amorphous InGaZnO$_4$ with a low mass density of 5.24 g cm⁻³, O atom (bonded to 1 Ga and 2 Zn; 2.81 Å from the defect) at interstitial H (charge -1; as H on metal; nearest metals Zn at 1.6 Å, Zn at 1.8 Å, Zn at 3.3 Å, Ga at 3.4 Å and Ga at 3.7 Å)
functional: r²SCAN
remark: not checked against measurements; a learned potential made the glass; usually not the lowest form at this charge; without the cell's charged background, about 0.2 eV higher per unit of positive charge; with the core hole its sign may differ
initial-state chemical shift of the O 1s binding energy from its mean in the defect-free film: -0.39 eV
defect-induced initial-state shift in the O 1s binding energy of the same atom: -0.15 eV

non-crystalline Ga-Zn oxide of metal composition Ga:Zn = 5:1, O atom (bonded to 3 Ga; to 4 Ga without the defect; 2.26 Å from the defect) at an O vacancy holding two H (charge 0; as two H on metals; the missing O was bonded to 2 Ga and 2 Zn; nearest metals Zn at 1.8 Å, Ga at 2.0 Å, Ga at 2.1 Å, Zn at 2.3 Å and Ga at 3.3 Å)
functional: r²SCAN
remark: not checked against measurements; a learned potential made the glass; with the core hole its sign may differ
initial-state chemical shift of the O 1s binding energy from its mean in the defect-free film: -0.23 eV
defect-induced initial-state shift in the O 1s binding energy of the same atom: -0.05 eV

non-crystalline Ga-Zn oxide of metal composition Ga:Zn = 1:2, O atom (bonded to 1 Ga and 2 Zn; 3.53 Å from the defect) at an O vacancy (charge 0; the missing O was bonded to 2 Ga and 2 Zn; nearest metals Ga at 1.6 Å, Ga at 1.7 Å, Zn at 2.6 Å, Zn at 2.8 Å and Zn at 3.3 Å)
functional: r²SCAN
remark: not checked against measurements; a learned potential made the glass; includes a lasting rearrangement of the glass; with the core hole its sign may differ
initial-state chemical shift of the O 1s binding energy from its mean in the defect-free film: -0.51 eV
defect-induced initial-state shift in the O 1s binding energy of the same atom: -0.41 eV

a-InGaZnO (In:Ga:Zn = 1:1:4), O atom (bonded to 1 In and 3 Zn; 2.66 Å from the defect) at an O vacancy (charge 0; the missing O was bonded to 1 In and 3 Zn; nearest metals Zn at 1.5 Å, Zn at 1.7 Å, Zn at 1.8 Å, In at 2.3 Å and Zn at 3.3 Å)
functional: r²SCAN
remark: not checked against measurements; a learned potential made the glass; with the core hole its sign may differ
initial-state chemical shift of the O 1s binding energy from its mean in the defect-free film: 0.20 eV
defect-induced initial-state shift in the O 1s binding energy of the same atom: 0.26 eV

non-crystalline In-Zn oxide of metal composition In:Zn = 1:1, O atom (bonded to 1 In and 3 Zn; 2.98 Å from the defect) at an O vacancy (charge +2; the missing O was bonded to 2 In and 1 Zn; nearest metals In at 2.1 Å, Zn at 2.2 Å, In at 2.3 Å, Zn at 2.9 Å and In at 2.9 Å)
functional: r²SCAN
remark: not checked against measurements; a learned potential made the glass; without the cell's charged background, about 0.2 eV higher per unit of positive charge; with the core hole its sign may differ
initial-state chemical shift of the O 1s binding energy from its mean in the defect-free film: 0.00 eV
defect-induced initial-state shift in the O 1s binding energy of the same atom: 0.21 eV

amorphous In-Ga oxide (In:Ga = 1:1), O atom (bonded to 2 In and 2 Ga; to 1 In and 2 Ga without the defect; 2.62 Å from the defect) at interstitial H (charge -1; as a hydroxyl; nearest metals In at 2.4 Å, Ga at 2.5 Å, In at 2.5 Å, In at 2.7 Å and Ga at 3.0 Å)
functional: r²SCAN
remark: not checked against measurements; a learned potential made the glass; metals trap two of the electrons, and in HSE06 such forms are almost never as stable as charge +1; includes a lasting rearrangement of the glass; without the cell's charged background, about 0.2 eV higher per unit of positive charge; with the core hole its sign may differ
initial-state chemical shift of the O 1s binding energy from its mean in the defect-free film: -0.28 eV
defect-induced initial-state shift in the O 1s binding energy of the same atom: -0.14 eV

a-InGaZnO (In:Ga:Zn = 4:2:3), O atom (bonded to 3 In; 3.50 Å from the defect) at an O vacancy holding one H (charge +1; as H on metal; the missing O was bonded to 1 In, 1 Ga and 2 Zn; nearest metals Zn at 1.8 Å, Zn at 2.1 Å, In at 2.5 Å, Ga at 2.9 Å and Zn at 3.4 Å)
functional: r²SCAN
remark: not checked against measurements; a learned potential made the glass; without the cell's charged background, about 0.2 eV higher per unit of positive charge; with the core hole its sign may differ
initial-state chemical shift of the O 1s binding energy from its mean in the defect-free film: 0.22 eV
defect-induced initial-state shift in the O 1s binding energy of the same atom: -0.03 eV

a-InGaZnO (In:Ga:Zn = 5:1:6), O atom (bonded to 2 In and 1 Zn; to 2 In, 1 Ga and 1 Zn without the defect; 1.78 Å from the defect) at an O vacancy (charge +2; the missing O was bonded to 2 In and 2 Zn; nearest metals Zn at 1.9 Å, In at 2.2 Å, In at 2.3 Å, Zn at 2.6 Å and Ga at 3.2 Å)
functional: r²SCAN
remark: not checked against measurements; a learned potential made the glass; without the cell's charged background, about 0.2 eV higher per unit of positive charge; with the core hole its sign may differ
initial-state chemical shift of the O 1s binding energy from its mean in the defect-free film: -0.01 eV
defect-induced initial-state shift in the O 1s binding energy of the same atom: -0.09 eV